Crystal; Functional; Strain plus steric repulsion energy [eV per dimer]
H2N–Si–NH–Si–Cl surface dimer; PBE; 0.31